Computed values

crystal; symmetry; case; theory; remark; result
bond-breaking step SiH₄* → SiH₃* + H* on fluorine-precovered molybdenum (110), 7.1 F nm⁻²; -; surface cell area 1.12 nm²; harmonic transition-state theory on rev-vdW-DF2; "this method missed its lab check on clean surfaces' barriers; the layer rearranges into a higher form than its reference, and a lower one may exist; an adsorbed state may be short-lived; it may split as it lands"; "log10(k1/s⁻¹), forward step, T = 200 °C 12.8; log10(k1/s⁻¹), forward step, T = 300 °C 12.8; log10(k1/s⁻¹), forward step, T = 400 °C 12.8"
silicon nitride; P6₃/m, no. 176; β-Si₃N₄-type lattice, compressed along [10-10], other strains unconstrained; DFT (r2SCAN); -; "relative volume change at 0.8% compressive strain -0.4 %; relative volume change at 2% compressive strain -0.9 %; relative volume change at 4% compressive strain -1.9 %; relative volume change at 6% compressive strain -2.8 %; relative volume change at 8% compressive strain -3.8 %; relative volume change at 10% compressive strain -4.8 %"
BN; F-43m; F on N's site, charge +1, 1 unpaired electron, no free-carrier scattering; r²SCAN + T-matrix and Boltzmann transport; "this method missed its lab check on dopants that give free carriers; the defect's scattering is probably a little low; leaves out scattering by the defect's spin or reorientation; rough, as an atom is too loosely held to be harmonic"; "phononic thermal conductivity at 300 K with 1 × 10¹⁷ defects per cubic centimeter 794 W/mK; lattice thermal conductivity at 300 K for a defect concentration of 1 × 10¹⁸ cm⁻³ 772 W/mK; phonon contribution to the thermal conductivity at 300 K with 1 × 10¹⁹ defects per cm³ 657 W/mK; κ_latt(300 K) at a defect concentration of 1×10²⁰ cm⁻³ 319 W/mK; lattice thermal conductivity at 300 K for a defect concentration of 1 × 10²¹ cm⁻³ 69.3 W/mK"
gas-phase dissociative electron attachment e⁻ + BMe2(NSi2H6) → BMe(NSi2H6)⁻ (rearranged) + CH3; -; -; ωB97M-V//ωB97X-D3(BJ); not checked against measurements; minimum energy thermochemically required for the reaction at 0 K 2.28 eV
clean anatase TiO₂(101); -; "C atom (in C5HF6O2; bonded to 3 F and C; one of 2 alike) of reacted hexafluoroacetylacetone (enol) (split into C5HF6O2 (on Ti) and H (on O)), adsorbed at a surface density of 0.86 × 10¹⁴ per cm²"; r²SCAN ΔSCF on r²SCAN+rVV10 geometries; "not checked against measurements; other products may be lower"; "ΔBE(C 1s) vs. Hhfac(g) (C bonded to 3 F and C, heavy neighbors at 1.32, 1.34, 1.35, 1.54 Å) -1.13 eV; initial-state part of the C 1s shift (relative to C bonded to 3 F and C in gaseous Hhfac, 1.32, 1.34, 1.35 and 1.54 Å from its heavy neighbours) 0.02 eV; final-state (screening) part of the C 1s shift (relative to C bonded to 3 F and C in gaseous Hhfac, 1.32, 1.34, 1.35 and 1.54 Å from its heavy neighbours) -1.15 eV"
cyclo[CH(O)CHCHCHCHCH]* → cyclo[CCHCH(O)CHCHCH]* + H* on Ir(111); -; -; rev-vdW-DF2; not checked against measurements; ΔEr (each adsorbed species calculated separately) 0.54 eV
intact O₂ molecule in the interstitial space of amorphous In–Ga–Zn oxide (In/Ga/Zn = 10/1/1); -; at the edge of a void, settling at charge 0 as a triplet O₂ molecule attached by a 2.64 Å O–In bond, the remaining O having zero metal coordination; HISS; "a learned potential made the glass; not checked against measurements, and a related check on crystals missed; one site in one model; includes a lasting rearrangement of the glass"; effective correlation energy U_eff 0.10 eV
SiCO glass without hydrogen (carbon content 9 at.%, represented by Si₄₂C₁₀O₆₄); -; reaction Si-C + H2 → Si-H + H-C of one molecule with one Si-C bond, attack at Si with 2 O and 2 C nearest neighbors, breaking a typical 1.89 Å bond to C, which has 4 Si neighbors and bond angles of 84°, 103° and 112° with that bond; PBE0-D3(BJ) on r²SCAN+rVV10 geometries; the glass is a bond-switching model; "theoretical HOMO–LUMO gap at Γ of the initial molecule-free cell 6.84 eV; theoretical reactant-state energy gap of the cell at the Gamma point (molecule alongside) 6.83 eV; theoretical Eg (Γ point, TS) 5.86 eV; theoretical cell bandgap at the Γ point after the reaction 6.80 eV"
V_O near an interface of HfO₂/SiO₂/Si(001); -; 0.3 Å into the Si from interface 1, the upper (001) face of Si against SiO2, total charge 0, reaction: Si-Si + HF → Si-F + H-Si; DFT (r2SCAN); "one path at one site in one model; only H's modes are counted; not checked against measurements"; "zero-point energy correction to the forward activation energy, with hydrogen -0.152 eV; zero-point energy contribution to the forward reaction barrier for deuterium -0.107 eV; ZPE(transition state) − ZPE(final state) for hydrogen -0.071 eV; ΔZPE of the reverse barrier with deuterium -0.050 eV; ΔZPE of reaction for H -0.081 eV; ΔZPE of reaction for D -0.057 eV"
bixbyite indium oxide; Ia-3, no. 206; Ag(In) center, In(C2) site, charge q = 0, n_def = 1e20 cm⁻³; HSE06 (partly with r²SCAN force constants) + T-matrix and Boltzmann transport; "the same calculation in r2SCAN missed its lab check; the change in the bonds probably reaches beyond the atoms calculated"; "relative decrease in lattice thermal conductivity κL at 300 K 4.5 %; increase in thermal resistivity at 300 K 3.7 m K/kW"
wurtzite ZnO alloyed with Ca at 33.3% of the cation sites; -; zero external stress, random alloy modelled by one Zn₃₂Ca₁₆O₄₈ SQS, no domain walls; DFT (r2SCAN); not checked against measurements; "elastic modulus C11 161 GPa; elastic modulus C12 109 GPa; elastic modulus C13 98 GPa; elastic modulus C33 121 GPa; elastic modulus C44 35 GPa"
gas-phase reaction IrCl(CO)2 + H2 → IrH(CO)2 + HCl; -; -; transition-state theory on r²SCAN-D4//PBE0-D3(BJ); "not checked against measurements; the saddle lies below the separated products; oxidative addition wasn't searched"; "log10 of the reaction frequency per molecule (s⁻¹) in 100 Pa of co-reactant at 200 °C -4.0; log10 of the reaction frequency per molecule (s⁻¹) in 100 Pa of co-reactant at 300 °C -1.8; log10 of the reaction frequency per molecule (s⁻¹) in 100 Pa of co-reactant at 400 °C -0.3"